Computed values

| crystal | space group | case | theory | remark | isotropic ¹⁷⁷Hf hyperfine coupling a [MHz] | axial ¹⁷⁷Hf hyperfine coupling b (A∥ = a + 2b) [MHz] |
|---|---|---|---|---|---|---|
| monoclinic HfO2 | P21/c | Ta on Hf's site, charge -1, spin 1, about C1 symmetry, nucleus: Hf with 7 O at 2.06 to 2.25 Å, 3.39 Å from the atom with the most spin | HSE06 | hardly checked against measurements for such a metal; the isotropic part lacks core polarization | 6.57 | -0.18 |
| HfZrO4 | Pc | vacancy of O next to a vacancy of O, polar orthorhombic phase, Hf and Zr in alternate (001) planes, charge +1, spin 1/2, on the O site with 1 Hf and 2 Zr at a mean 2.11 Å and the O site with 2 Hf and 2 Zr at a mean 2.19 Å, about C1 symmetry, nucleus: Hf with 6 O at 2.03 to 2.24 Å, 3.91 Å from the atom with the most spin | PBEsol on HSE06 geometries | the isotropic part lacks core polarization | 89.1 | 7.40 |
| zircon-type HfSiO4 | - | oxygen–silicon divacancy, charge -1, spin 1/2, about C1 symmetry, nucleus: Hf with 8 O at 1.99 to 2.41 Å, 2.13 Å from the atom with the most spin | DD-PBE0 on HSE06 geometries | this charge is never the stable one; the isotropic part lacks core polarization | 0.07 | 1.48 |